Crystal & Symmetry & System & Method & Remark & Result \\
\hline
corundum (Al$_{2}$O$_{3}$) & - & point defect $\mathrm{Li_{Al}}$, spin magnetic moments of 1 and 0 μB in charge states -1 and -2, respectively & r²SCAN & less sure for a partly filled level; such energies were too low in their lab check & E$_{em}$ for electron capture at q = -1 (vertical, if radiative) 5.69 eV; Franck-Condon photoionization energy for hole release from charge -1 1.46 eV \\
the aqueous cleavage of the Al-O bond of Al(OH)2(H2O)-OSi(OH)3 (a cluster model of a silicate of Al) by HBr & - & 3 further explicit waters, etchant at 1 mol/L, its parts already together, a path on which the metal first binds the new group & PBE0-D3(BJ)/SMD//B3LYP-D4 & this method missed its lab check; the change with temperature is unreliable; the metal has fewer neighbors than in many solids, so may react far more easily than its film; the metal may hold too few waters; ωB97M-V's barriers on metals are below measured ones; forms with a further bridge, which can be much lower, were left out & log₁₀(k$_{TST}$/s⁻¹) per bond (80 °C, [preassociated etchant] = 1 M) 4.5 \\
gaseous SeMePh & - & name: methyl(phenyl)selenium & binary-encounter-Bethe (BEB) theory on Hartree-Fock orbitals with an ωB97M-V threshold & this method missed its lab check & maximum of the total ionization cross section σ$_{ion}$(E) for electron collisions 19.6 Å² \\
ordered In$_{0.5}$Al$_{0.5}$P & P-4m2, no. 115 & point defect $\mathrm{B_{i}}$ & r2SCAN with HSE06 band edges & a charge may not be stable; a lower state may be missing & ε(−2/−1) − E$_{v}$ 2.16 eV; E$_{c}$ − ε(−2/−1) 0.10 eV \\
amorphous indium gallium zinc oxide (In:Ga:Zn = 10:1:1 in atomic ratio) with interstitial oxygen & - & site hosting a peroxo group at defect charge 0, one O having In neighbors at 2.23 and 2.25 Å, its partner Zn at 1.97 Å and In at 2.26 and 2.41 Å & r²SCAN & a learned potential made the glass; not checked against measurements, and a related check on crystals missed; a single hole may be bound too weakly; one site in one model & E$_{c}$ − ε(−2/−1) 0.44 eV; ε(−2/−1) − E$_{v}$ 0.59 eV \\
OsAl & Pm-3m, no. 221 & free-standing 1.48 nm thick (110) film, 7-atomic-layer film with current flowing along [1-10] at 300 K & r²SCAN & not checked against measurements & ballistic conductance divided by width (G$_{b}$/W) 18.0 G₀/nm; ballistic electrical conductance divided by cross-section area 0.942 ×10¹⁵ S/m²; conductance per unit cross section relative to bulk in the ballistic limit 0.694; electrical conductivity normalized to the bulk value for the same constant relaxation time 0.535 \\
zinc-blende GaAs & - & point defect $\mathrm{Pt_{i}}$, neutral charge state, defect density 1×10²⁰ cm⁻³ & HSE06 (partly with r2SCAN force constants) + T-matrix and Boltzmann transport & the same calculation in r2SCAN missed its lab check; rough, as an atom is too loosely held to be harmonic & LTC at 300 K with the defect modelled as massless and altering only the interatomic force constants 18.6 W/m·K \\
HfZrO4 & Pc & Sc on Hf's site next to a vacancy of O, on the O site with 2 Hf + 2 Zr neighbours at a mean 2.19 Å, net spin 1 μB at charge -2 and 0 μB at charge -3, in a metastable form at charge -3 & DD-r2SCAN & the pair isn't bound at some charges & mass-weighted displacement ΔQ between charge states -2 and -3 1.83 amu^½ Å; maximum atomic displacement between charge states -2 and -3 0.11 Å \\
clean m-WO$_{3}$(001) & - & etch step CHF3(g) → CHF2 (on 1 O) + F (on 1 W) (CHF3 breaking its C-F bond), A = 1.08 nm² per surface cell & transition-state theory on ωB97M-V//r2SCAN+rVV10 & not checked against measurements; a lower path may exist & log10 of the rate in s⁻¹ at which a free site reacts over the barrier with the gas at 1 Torr, 25 °C -20.6; log10 of the rate in s⁻¹ at which a free site reacts over the barrier with the gas at 1 Torr, 250 °C -11.3; log10 of the rate in s⁻¹ at which a free site reacts over the barrier with the gas at 1 Torr, 600 °C -6.1; log10 k$_{ads}$→TS (s⁻¹) at 25 °C, adsorbed state as reactant -17.5; log10 k$_{ads}$→TS (s⁻¹) at 250 °C, adsorbed state as reactant -4.9; log10 k$_{ads}$→TS (s⁻¹) at 600 °C, adsorbed state as reactant 1.8 \\
Ge4Se3S & P-1 & Er on Ge's site, an ordered alloy, on the 2i site with 1 S + 2 Se neighbours at a mean 2.53 Å & HSE & a further charge may be stable; this method missed its lab check & highest stable defect charge state 1 e; lowest value of q among the stable charge states 0.00 e \\
reaction SiH3CH3* → CH3* + SiH3* on Ru/Si-terminated CsCl-type RuSi(110) precovered with 13.4 O per nm² & - & lateral cell area: 0.97 nm² & harmonic transition-state theory on r2SCAN+rVV10//rev-vdW-DF2 & the same calculation in rev-vdW-DF2 missed its lab check on clean surfaces' barriers; the layer has a lower arrangement that the search missed; the surface itself rearranges; counts from the reactant's rearranged layer; the top may be too high, as its layer is in a higher form than the reactant's; may include a further rebuilding of the surface & log₁₀ of the reaction probability per gas-surface collision at 300 °C, without blocking by the layer -35.8 \\
MgZnSe2 & P-4m2 & Ir on Mg's site, an ordered alloy & r2SCAN+rVV10 with HSE06 band edges & such peaks were too low in GaN & luminescence peak if a centre of charge +1 captures an electron radiatively 1.47 eV \\
Ru(0001) slab with an ordered (2×2) overlayer of O adatoms in threefold hcp positions (¼ monolayer) & - & C atom (bonded to 3 H and C; one of 2 alike) of intact adsorbed HNEt2, adsorbed at a surface density of 0.99 × 10¹⁴ per cm² & RPBE ΔSCF on r2SCAN+rVV10 geometries & its lab check passed, but had no case like this; the hole is probably overscreened in this small cell & C 1s BE (vs. E$_{F}$, one-point calibration to experiment) 284.69 eV \\
SiCl$_{4}$ on Si-terminated C54 TiSi$_{2}$(111) with preadsorbed C$_{6}$H$_{6}$ (1.7 nm⁻²) & - & lateral cell area: 1.82 nm² & rev-vdW-DF2 & - & q$_{Bader}$(ads) -0.05 e; ΔWF on adsorption -0.02 eV; ω$_{max}$ of the adsorbate (harmonic) 591 cm⁻¹ \\
chlorine substituting for oxygen in amorphous InGaZnO$_{4}$ with a low density of 4.75 g/cm³ & - & original O-site coordination: 1 Zn + 2 In at 2.06, 2.07 and 2.09 Å, respectively & r²SCAN & a learned potential made the glass; not checked against measurements; one site in one model; includes a lasting rearrangement of the glass & energy of reaction of ½Cl$_{2}$ with the oxygen vacancy of charge 0 to give a filled site of charge +1 (Fermi level at the bottom of the conduction band, negative if energetically favourable) -2.14 eV; energy of reaction of ½Cl$_{2}$ with the oxygen vacancy of charge +2 to give a filled site of charge +1 (Fermi level at the bottom of the conduction band, negative if energetically favourable) -2.77 eV \\
substitutional zinc (Zn_Al) near the interface in an amorphous Al$_{2}$O$_{3}$-on-In$_{3}$GaZn$_{2}$O$_{8}$ stack, both layers amorphous & - & 0.3 Å into the amorphous In3GaZn2O8 from interface 1, at a site bonded to 5 O, Fermi level at the VBM of amorphous In3GaZn2O8, against hcp Zn and fcc Al & HSE & one site in one model; a hybrid's energy for a metal is a doubtful reference; not checked against measurements & E$_{form}$(q = 0) 5.72 eV; E$_{form}$(q = -1) 6.75 eV \\